DFT results

1. bare W(110), reaction Hf(NMe2)4 → Hf(NMe2)3* + NMe2* (Hf(NMe2)4 = tetrakis(dimethylamido)hafnium) at a full inhibitor layer of (3-aminopropyl)triethoxysilane (bound by APTES → SiC7H18NO2* + C2H5O*; 1.3 per nm²), 1.48 nm² cell: rev-vdW-DF2//r2SCAN+rVV10 (remark: not checked against measurements; an unconfirmed saddle; the reference layer relaxed to a lower form) ΔE‡ relative to the separated reactants 2.32 eV, increase in TS energy caused by the inhibitor, relative to the uninhibited surface, each at its best site 5.32 eV
2. clean a-HfO2 surface, reaction O-[C3H9Si]* + Hf(NMe2)4 → O-Hf(NMe2)3* + [C3H9Si]NMe2 (Hf(NMe2)4 = tetrakis(dimethylamido)hafnium) at a full inhibitor layer of (dimethylamino)trimethylsilane (bound by SiMe3(NMe2) → SiC3H9* + C2H6N*; 0.8 per nm²), 1.19 nm² cell: rev-vdW-DF2//r2SCAN+rVV10 (remark: not checked against measurements; one patch of a glass that a learned potential made) ΔE‡ relative to the separated reactants -0.27 eV, reaction barrier from the adsorbed state 1.18 eV, E(adsorbed products) − E(separated reactants) -1.67 eV, energy of the separated products relative to the separated reactants -0.91 eV